Simulation summary

| crystal | symmetry | experimental value | theory | B0 [GPa] |
|---|---|---|---|---|
| AuPd3Sb6Te2 | #148 | - | DFT-r2SCAN | 88 |
| CdS | P63/mmc | CdS (hexagonal, P63mc): bulk modulus 59 GPa (293 K, polycrystal average from single-crystal data) | r2SCAN+D4 | 66 |
| BaPrS4Sc2Se2Tl | #9 | - | DFT-r2SCAN | 49 |
| SiS | Cmc21 | - | r2SCAN+D4 | 30 |
| MoOs3Si4 | R3 | - | DFT-r2SCAN | 238 |
| AlAuGeSe4 | #82 | - | DFT-r2SCAN | 41 |
| BaLiSb | #194 | - | r2SCAN+rVV10 | 33 |
| Nb3W | Immm | - | DFT-r2SCAN | 202 |
| SeTa2 | #129 | - | DFT-r2SCAN | 65 |
| CaAl2O4 | R3 | - | DFT-r2SCAN | 49 |
| C3Nb3Ti | #221 | - | DFT-PBEsol | 272 |
| Bi2La4Sb | #122 | - | DFT-PBEsol | 57 |